Cd2BaRb2Se4 in C2/m
functional: r2SCAN+rVV10
mean Bader charge (Rb): 0.81 e
mean Bader charge (Ba): 1.41 e
mean Bader charge (Cd): 0.70 e
mean Bader charge (Se): -1.11 e

ZnAu2Sr2 in Immm
functional: r²SCAN
interband ε2 (3 eV): 4.7
interband ε2 (5 eV): 4.4

BiBa4PO in I4mm
functional: r2SCAN shifted to the HSE06 gap + spin-orbit coupling
computed onset above band gap: 0.09 eV
onset of direct absorption at 10 per μm: 2.02 eV
direct absorption at 589 nm: 12 per μm
efficiency of an ideal solar cell 0.5 μm thick by direct absorption: 22.3 %

Sn4TeSe2S in P2/m
functional: r2SCAN+rVV10
elastic constant (C46): 23.3 GPa

Mo3La2O12 in C2/c
functional: r²SCAN
mean Bader basin volume (La): 18.1 Å³
mean Bader basin volume (Mo): 10.1 Å³
mean Bader basin volume (O): 15.6 Å³

HgH2F14As2 in P-1
functional: r2SCAN+rVV10
electron mass (at 11° from the normal to the bc plane): 0.96 m_e
electron mass (at 8° from b): 1.0 m_e
electron mass (at 7° from the normal to the ab plane): 1.7 m_e

Cr2AlTl2Se6 in C2/m
functional: r²SCAN
magnetisation: 0.24 T
spin polarisation at Fermi level: 56 %

CaEu2ReO6 in P21/c
functional: r²SCAN
sizes of spin moments (with spin-orbit coupling, Eu): 6.40 μB
sizes of spin moments (with spin-orbit coupling, Re): 0.82 μB
net spin moment (with spin-orbit coupling): 14.90 μB per formula unit

BiAm2 in I4/mmm
functional: r2SCAN+rVV10
field gradient Vzz (Bi): -1.86 ×10²¹ V/m²
field gradient's asymmetry (Bi): 0.00
quadrupole coupling size (Bi): 19.0 MHz
highest NQR line (Bi): 3.17 MHz

ThCd3 in P63/mmc
functional: r²SCAN
formation energy: -0.19 eV per atom

Rb5O2Br in Cmcm
functional: r2SCAN+rVV10 shifted to the HSE06 gap
refractive index at 589 nm (along a): 1.76
refractive index at 589 nm (along b): 2.18
refractive index at 589 nm (along c): 1.93

Hf2TiSe6 in C2/m
functional: r2SCAN+rVV10 shifted to the HSE06 gap
computed onset above band gap: 0.14 eV
onset of direct absorption at 10 per μm: 1.59 eV
direct absorption at 589 nm: 19 per μm
efficiency of an ideal solar cell 0.5 μm thick by direct absorption: 16.5 %

Rb2Zn2F7 in Cmmm
functional: r²SCAN
states at the Fermi level per eV per atom of its element (Zn 3d): 0.18
states at the Fermi level per eV per atom of its element (F 2p): 0.12

(CH3NH3)2KRuBr6 in P-3m1
functional: r2SCAN+rVV10
site moments (Ru): 0.79 μB

Ca2N in Fd-3m
functional: r²SCAN
interband ε2 (3 eV): 2.8
interband ε2 (5 eV): 2.9

Cs2GeSiTe4 in Fddd
functional: r2SCAN+rVV10
computed band gap: 0.80 eV